Computed values

Calculations on an O atom (bonded to 3 Ga; 2.54 Å from the defect) at an O vacancy (charge +2; the missing O was bonded to 2 Ga and 1 Zn; nearest metals Ga at 1.9 Å, Ga at 2.0 Å, Zn at 2.7 Å, Zn at 2.8 Å and Zn at 3.2 Å) in InGaZnO4 (amorphous, quench rate = 3 K/ps) with LAK on r2SCAN geometries (remark: such values missed their lab check; a learned potential made the glass) yield a ¹⁷O QCC (C_Q) of 4.75 MHz.